Computed values

binary-encounter-Bethe (BEB) theory on G0W0 levels//ωB97X-D3(BJ) run on gaseous GeMe3(CH2tBu), name: trimethyl(neopentyl)germane (remark: not checked against measurements) finished: kiz (Maxwellian, Te = 2 eV) = 5.8e-16 m³/s, kiz (Maxwellian, Te = 3 eV) = 5.2e-15 m³/s, kiz (Maxwellian, Te = 5 eV) = 3.7e-14 m³/s, kiz (Maxwellian, Te = 10 eV) = 2e-13 m³/s
hybrid DFT (HSE06) run on wurtzite ZnO (P63mc), Tc on Zn's site, charge +3, spin 1, about C3v symmetry, nucleus: Zn with 4 O at 1.90 to 2.24 Å, 3.11 Å from the atom with the most spin, mean of 3 alike (remark: the isotropic part lacks core polarization) finished: ⁶⁷Zn isotropic hyperfine interaction A_iso = 6.79 MHz, ⁶⁷Zn anisotropic hyperfine constant b (A∥ = a + 2b) = 0.37 MHz